Calculations on the gas-phase abstraction reaction of F atoms with Al(C2H5)3 to give Al(C2H4)(C2H5)2 and HF with ωB97M-V//ωB97X-D3(BJ) yield a heat of reaction ΔH at 298 K of -200.9 kJ mol⁻¹, a molar Gibbs energy change on reaction at 100 °C and a pressure of 1 bar of -205.2 kJ mol⁻¹, a molar Gibbs energy change on reaction at 200 °C and a pressure of 1 bar of -207.3 kJ mol⁻¹, a molar Gibbs energy change on reaction at 300 °C and a pressure of 1 bar of -209.5 kJ mol⁻¹ and a molar Gibbs energy change on reaction at 400 °C and a pressure of 1 bar of -211.9 kJ mol⁻¹.
Calculations on the reaction Al-O + CH3OH → Al-OCH3 + H-O of one molecule with one Al-O bond in a-LaAlO3 (at one 1.75 Å bond picked as typical, with the attacked Al bonded to 4 O, and the leaving O to 2 Al and 2 La at angles of 85°, 121° and 126° to the bond, with the molecule beside it, before it reacts) with r2SCAN+rVV10 (remark: a learned potential made the glass; other bonds change too) yield a Bader charge on Al at the site of attack of 2.47 e, a Bader charge q(O) of the leaving atom of -1.59 e, a Bader charge on the O atom of the molecule of -1.25 e and a QTAIM charge of the transferred H atom of 0.64 e.